{"formula": "Nb2IrAl3", "case": "(10-10) film, about 9 Å thick (on the ordered crystal's own axes), with Co for the outermost Al", "xc": "DFT-PBEsol", "density of states within about 0.2 eV of the Fermi level [states/eV per atom]": 0.724, "spin polarisation near the Fermi level [%]": -35.72, "largest spin moment on one atom [μB]": 1.418}
{"formula": "Hf2InC", "sg": "R3m", "case": "(11-20) surface, 8.2 Å film", "xc": "hybrid DFT (HSE06)", "theoretical band gap [eV]": 0.0, "observed": "bulk Hf2InC (211 MAX phase, P63/mmc): band gap 0 eV (a metal, no gap)"}
{"formula": "Cd₂O₇P₂", "sg": "P1̄", "case": "neutral P monovacancy (site 2 of 2), 44-atom simulation cell", "xc": "DFT (r2SCAN)", "theoretical widest gap near the Fermi level [eV]": 2.030, "theoretical gap between filled and empty levels [eV]": 2.030}
{"formula": "CNNb₂(110) slab", "sg": "Cmc2₁", "case": "4.1 Å thick film", "xc": "r²SCAN+SOC", "density of states within about 0.2 eV of the Fermi level [states/eV per atom]": 0.586}
{"formula": "Hg₂MgS₃", "sg": "Cmc2₁", "xc": "DFT-PBEsol", "mean electron effective mass [electron masses]": 0.11}
{"formula": "AuCu₅Pt₆", "sg": "Immm", "xc": "MACE-MPA-0 (machine-learned potential)", "formation energy [eV per atom]": -0.1}
{"formula": "AsGa₂N", "sg": "R3m", "xc": "rSCAN", "remark": "doubtful", "density of states within about 0.4 eV of the Fermi level [states/eV per atom]": 0.095}
{"formula": "Al₃MnSc₃Si₂", "sg": "P31m", "case": "neutral Si-on-Al antisite defect, relative to the pure elements, supercell of 27 atoms", "xc": "r²SCAN+rVV10", "remark": "not the ground state", "formation energy [eV]": 0.1}